With DFT (r2SCAN), we obtain for Fe1 Nb2 Pt1 Sn2 (space group I-42d) a r.m.s. amplitude of thermal vibration of Nb along the c-axis at T = 298 K of 0.062 Å, an rms vibrational amplitude of niobium in a direction perpendicular to c at 298 K of 0.062 Å, a r.m.s. amplitude of thermal vibration of Fe along the c-axis at T = 298 K of 0.063 Å, an rms vibrational amplitude of iron in a direction perpendicular to c at 298 K of 0.064 Å, a r.m.s. amplitude of thermal vibration of Pt along the c-axis at T = 298 K of 0.060 Å and an rms vibrational amplitude of platinum in a direction perpendicular to c at 298 K of 0.060 Å.

With r2SCAN+U and HSE06, we obtain for Lu2 O7 V2 (space group P1) (remark: signs depend on the cell's orientation) a piezoelectric tensor component e11 of -0.15 C m⁻², a piezoelectric tensor component e12 of -0.18 C m⁻², a piezoelectric tensor component e13 of 0.40 C m⁻², a piezoelectric tensor component e14 of -0.14 C m⁻², a piezoelectric tensor component e15 of -0.29 C m⁻² and a piezoelectric tensor component e16 of 0.26 C m⁻².

Calculations on F6 Fe1 V1 (space group R-3) with r2SCAN+U yield a dNN(V–F) of 1.93 Å and a dNN(Fe–F) of 1.94 Å.

With r2SCAN with spin–orbit coupling, we obtain for Ni1 P1 Ta1 (space group Pnma) (remark: The undoped crystal's own electrons and holes change the coefficient by 10 μV/K or more up to 10²¹ per cm³ at 300 K, up to 10²¹ at 600 K and up to 10²¹ at 900 K, and the second set's often at heavier doping and lower temperature too. Those values hang on the overlap, and on giving electrons and holes the same relaxation time. r2SCAN can close a real gap. HSE06 gives these bands no gap) a Seebeck coefficient Sa of the undoped material at 300 K of 8 uV/K, a Seebeck coefficient Sa of the undoped material at 600 K of -1 uV/K, a Seebeck coefficient Sa of the undoped material at 900 K of -5 uV/K, an undoped b-axis Seebeck coefficient at 300 K of 9 uV/K, an undoped b-axis Seebeck coefficient at 600 K of -5 uV/K and an undoped b-axis Seebeck coefficient at 900 K of -11 uV/K.